Computed values

| Crystal | Symmetry | System | Functional | Surface energy of the most stable (001) termination in the N-rich limit [J m⁻²] | Work function Φ of the lowest-energy (001) surface termination at the N-rich limit [eV] |
|---|---|---|---|---|---|
| Zr$_{4}$AsN$_{3}$ | P6$_{3}$/mmc | face: (0 0 1), rich: N | r2SCAN | 1.34 | 5.47 |